Calculated properties

At the r2SCAN+rVV10 level, the reaction Si-O + H2O → Si-OH + H-O of one molecule with one Si-O bond in densified non-crystalline SiO2 (in the transition-state structure for one 1.65 Å bond of the attacked SiO4 unit, selected for a low-energy TS, the leaving O bridging 2 Si at an angle of 123°) (remark: the glass is a bond-switching model) shows an imaginary frequency (rest of the glass fixed) of 872 1/cm, an interatomic distance from the attacked Si center to the leaving-group O of 1.98 Å, an internuclear distance r between the attacked silicon and the oxygen of the attacking molecule of 1.76 Å, a separation between the incoming molecule's O and the transferred H of 1.17 Å and an O(leaving)–H(transferred) distance of 1.25 Å.